Simulation summary

crystal & case & theory & remark & transition level above valence band of In0.5Ga0.5As (+1/0) [eV] & transition level above valence band of In0.5Ga0.5As (+1/-1) [eV] \\
\hline
interstitial H near the interface of Al2O3 on cation-terminated In0.5Ga0.5As(001) & 4.3 Å into the In0.5Ga0.5As from interface 1, the upper cation-terminated (001) face of In0.5Ga0.5As against Al2O3, bonded to 1 As at charge +1, bonded to 1 Ga at charge -1 & r2SCAN meta-GGA & one site in one model; one charge is only metastable; its depth differs with its charge; the same calculation in HSE06 missed its lab check & 0.81 & 0.50 \\